DFT results

| compound | system | theory | remark | energy (enthalpy) relative to AbbA BccB stacking [meV per unit cell] | van der Waals gap (distance between facing atomic planes) [Å] |
|---|---|---|---|---|---|
| a parallel bilayer of InSe midway between AbbA BccB and AbbA CaaC stacking | under a vertical pressure of 2 GPa, sites lettered from the bottom, anions in capitals | rev-vdW-DF2 | not checked against measurements; sensitive to the choice of valence shells | 43.86 | 2.851 |